With HSE06 with spin-orbit coupling, we obtain for Cu$_2$HgSiTe$_2$S$_2$ (C2, no. 5) a fraction of the CBM spin texture along a single axis (HSE06) of 82 %, a CBM spin splitting (HSE06) of 0.000 meV, a HSE06+SOC band gap of 0.95 eV, a HSE06 share of the spin texture along one axis near the VBM of 98 %, a VB-edge spin splitting Δ$_v$ from HSE06 of 0.000 meV and a linear-in-k spin-splitting parameter of the valence band edge from HSE06 of 0.32 eV Å. With HSE06 with spin-orbit coupling, we obtain for HgAlSbTe (Pmn2$_1$, no. 31) a fraction of the CBM spin texture along a single axis (HSE06) of 100 %, a CBM spin splitting (HSE06) of 0.000 meV, a HSE06+SOC band gap of 0.92 eV, a HSE06 share of the spin texture along one axis near the VBM of 100 %, a VB-edge spin splitting Δ$_v$ from HSE06 of 6 meV and a linear-in-k spin-splitting parameter of the valence band edge from HSE06 of 0.57 eV Å. Calculations on KBa$_2$SnBiH$_2$(CN$_2$) (P3m1, no. 156) with HSE06 with spin-orbit coupling yield a fraction of the CBM spin texture along a single axis (HSE06) of 50 %, a CBM spin splitting (HSE06) of 86 meV, a HSE06+SOC band gap of 0.87 eV, a VB-edge spin splitting Δ$_v$ from HSE06 of 0.000 meV, a linear-in-k spin-splitting parameter of the valence band edge from HSE06 of 0.01 eV Å and a HSE06 k-linear spin-splitting coefficient at the CBM of 2.11 eV Å. With HSE06 with spin-orbit coupling, we obtain for HgAl$_2$Sb$_2$Te (Imm2, no. 44) a fraction of the CBM spin texture along a single axis (HSE06) of 68 %, a CBM spin splitting (HSE06) of 7 meV, a HSE06+SOC band gap of 1.25 eV, a HSE06 share of the spin texture along one axis near the VBM of 98 %, a VB-edge spin splitting Δ$_v$ from HSE06 of 10 meV and a spin-orbit split-off energy Δ$_{SO}$ (HSE06) of 0.778 eV.